First-principles data

1. Pd4S in P-421c, (100) surface, 10.2 Å film: PBEsol surface energy 1.69 J/m²
2. MnP-type PdGe(010) slab, thickness t = 3.5 Å: r2SCAN density of states within about 0.4 eV of the Fermi level 0.540 states/eV per atom